Simulation summary

Within DFT-r2SCAN, InAuCu₂Sn₈ (I4/mmm, No. 139) is found to have a lowest optical-branch frequency at the BZ center (negative for an imaginary mode) of 36.23 cm-1.